amorphous SiO2 with 4.1 OH per nm², Cl atom (in C3H8ClOSi; bonded to Si; accepting an H bond from O) of the adsorbed product of the step O-Si(nPr)Cl2* + H2O → O-Si(nPr)Cl(OH)* + HCl (earlier: Si(nPr)Cl3 binds at O-H and loses Cl as HCl), coverage 0.69 per nm²; PBEsol ΔSCF on r²SCAN+rVV10 geometries (remark: its lab check passed, but had no case like this; one small patch, and a learned potential made the glass; the surface is metastable, as it has a lower form; the product may have lower forms); Cl 2p3/2 BE (vs. E$_{vac}$ of the adsorbate-free surface, one-point calibration to experiment) 205.52 eV
clean (0001)-oriented α-Al$_{2}$O$_{3}$ surface, Cl atom (bonded to Al of the surface) of the adsorbed product of the step HfCl4 → HfCl3* + Cl*, adsorbate coverage of 0.73 per nm²; r²SCAN ΔSCF on r²SCAN+rVV10 geometries (remark: its lab check passed, but had no case like this; the product may have lower forms); Cl 2p3/2 BE (vs. E$_{vac}$ of the adsorbate-free surface, one-point calibration to experiment) 202.66 eV